Task: estimate the HSE06 hybrid DFT result for a single oxygen vacancy co-decorated with H and F near the amorphous Al2O3/amorphous SiO2 heterointerface (0.6 Å into the amorphous Al2O3 from interface 1) (remark: one site in one model; not checked against measurements).
Answer: binding energy (positive if bound) relative to free H and F atoms, charge 0 before and after 7.62 eV and binding energy of one H and one F atom with respect to free atoms, positive for bound, Fermi level at the amorphous Al2O3 conduction-band edge 7.62 eV